Computed values

formula  space group  method  width of hyperbolic range [eV]  mean interband ε2 from 800 to 2500 nm
LaAg7Ga5  Imm2  r²SCAN  0.00  69
orthorhombic Mg₈Rh₂Bi₃  Cmmm, #65  r²SCAN  0.00  34
monoclinic Au₂Bi₃  P2₁/m, #11  r²SCAN+rVV10  0.00  62
orthorhombic LiPd₂AgH₂  Cmmm, #65  r²SCAN  0.00  4.1